Computed values

Crystal, Space group, Method, Result
Ce4PaO10, "I4/mmm, #139", r2SCAN, Pa 5f electron count per atom (filled states) 1.4; centre of gravity of the occupied Pa 5f states with respect to the Fermi energy -4.21 eV; O 2p electron count per atom (filled states) 4.6; centre of gravity of the occupied O 2p states with respect to the Fermi energy -4.14 eV
CoSn, "P6_3/mmc, #194", r2SCAN, Co 3d electron count per atom (filled states) 7.9; centre of gravity of the occupied Co 3d states with respect to the Fermi energy -2.13 eV; Sn 5s electron count per atom (filled states) 1.5; centre of gravity of the occupied Sn 5s states with respect to the Fermi energy -7.43 eV; Sn 5p electron count per atom (filled states) 2.7; centre of gravity of the occupied Sn 5p states with respect to the Fermi energy -3.28 eV
TbCuPb, "P6_3mc, #186", r2SCAN, Pb 6p electron count per atom (filled states) 3.2; centre of gravity of the occupied Pb 6p states with respect to the Fermi energy -2.68 eV
RaLaZnAmO5, "Fmmm, #69", r2SCAN, La 5d electron count per atom (filled states) 1.2; centre of gravity of the occupied La 5d states with respect to the top of the valence band -3.71 eV; La 4f electron count per atom (filled states) 0.2; centre of gravity of the occupied La 4f states with respect to the top of the valence band -2.77 eV; Zn 3d electron count per atom (filled states) 9.9; centre of gravity of the occupied Zn 3d states with respect to the top of the valence band -6.39 eV
Ba2Mg6PdGa, "R-3m, #166", r2SCAN, Ba 5p electron count per atom (filled states) 6.0; centre of gravity of the occupied Ba 5p states with respect to the Fermi energy -14.39 eV; Pd 4d electron count per atom (filled states) 9.7; centre of gravity of the occupied Pd 4d states with respect to the Fermi energy -3.43 eV; Ga 4s electron count per atom (filled states) 1.7; centre of gravity of the occupied Ga 4s states with respect to the Fermi energy -6.23 eV
Sc6Sn2ON, Fm-3m, r2SCAN, Sc 3d electron count per atom (filled states) 1.9; centre of gravity of the occupied Sc 3d states with respect to the Fermi energy -2.44 eV; Sn 5s electron count per atom (filled states) 1.4; centre of gravity of the occupied Sn 5s states with respect to the Fermi energy -8.65 eV; Sn 5p electron count per atom (filled states) 3.4; centre of gravity of the occupied Sn 5p states with respect to the Fermi energy -3.21 eV
LaNi8P5, Pmmn, r2SCAN, P 3p electron count per atom (filled states) 3.8; centre of gravity of the occupied P 3p states with respect to the Fermi energy -5.49 eV
Cd3GeO5, P4/nmm, r2SCAN, Cd 4d electron count per atom (filled states) 9.9; centre of gravity of the occupied Cd 4d states with respect to the top of the valence band -6.50 eV; Ge 4s electron count per atom (filled states) 0.5; centre of gravity of the occupied Ge 4s states with respect to the top of the valence band -7.34 eV; Ge 4p electron count per atom (filled states) 1.0; centre of gravity of the occupied Ge 4p states with respect to the top of the valence band -4.35 eV
RbPdF3, Pm-3m, r2SCAN, Rb 4p electron count per atom (filled states) 6.0; centre of gravity of the occupied Rb 4p states with respect to the top of the valence band -9.08 eV; Pd 4d electron count per atom (filled states) 8.3; centre of gravity of the occupied Pd 4d states with respect to the top of the valence band -1.56 eV; F 2p electron count per atom (filled states) 5.7; centre of gravity of the occupied F 2p states with respect to the top of the valence band -3.76 eV
Li2PuSbS4, "P2/m, #10", r2SCAN, S 3p electron count per atom (filled states) 4.8; centre of gravity of the occupied S 3p states with respect to the top of the valence band -3.12 eV
Rb2MnInBr6, "Fm-3m, #225", r2SCAN+U+rVV10, In 5p electron count per atom (filled states) 1.3; Br 4p electron count per atom (filled states) 5.6; centre of gravity of the occupied Br 4p states with respect to the Fermi energy -3.65 eV
Ba3CuRu2O9, "P2_1/m, #11", r2SCAN, O 2p electron count per atom (filled states) 5.1; centre of gravity of the occupied O 2p states with respect to the top of the valence band -2.93 eV